First-principles data

r2SCAN+rVV10 gives monolayer SnS in the SnS-type structure (at +2% biaxial strain, uniform polarization reversal at fixed lattice, s is the path length over all atoms) (remark: not checked against measurements) a polar cation displacement in the armchair direction at s = 0.17 Å of 0.40 angstrom, a polar cation displacement in the armchair direction at s = 0.35 Å of 0.28 angstrom, a polar cation displacement in the armchair direction at s = 0.54 Å of 0.14 angstrom, a polar cation displacement in the armchair direction at s = 0.72 Å of 0.05 angstrom and a polar cation displacement in the armchair direction at s = 0.91 Å of 0.00 angstrom.